DFT results

Ni8Ge3Si [Imm2] (at 3 GPa) was studied in RPBE, where its calculated band gap equals 0.0 eV.
When CaO (Fm-3m) is measured, the band gap is 7.09 eV (rock-salt). quicklime was studied in HSE06, where its calculated band gap equals 5.2 eV.
Measurements on unstrained BN (h-BN, P63/mmc) find a band gap of 6.1 eV. Within rev-vdW-DF2, BN [Fmm2] (+2.4% uniaxial strain along [100], other dimensions held) is found to have a calculated band gap of 3.4 eV.
cubic Cu4OS [P-43m, cubic] (+2% uniaxial deformation along [111], cell otherwise fixed) was studied in PBE+D3(BJ), where its calculated band gap equals 1.0 eV.
hexagonal ordered ZnS0.5Se0.5 [P6_3mc, hexagonal] was studied in WC, where its calculated band gap equals 1.2 eV.
Within PBE, BaCaTi2O6 [P4/mmm] is found to have a calculated band gap of 1.9 eV.
orthorhombic ordered W0.5Mo0.5O3 [Pmn2_1, orthorhombic] (-1% (010) biaxial strain) was studied in HSE06@PBE, where its calculated band gap equals 2.8 eV.
trigonal Nb2TiCN2 [P3m1, trigonal] was studied in AM05, where its calculated band gap equals 0.0 eV.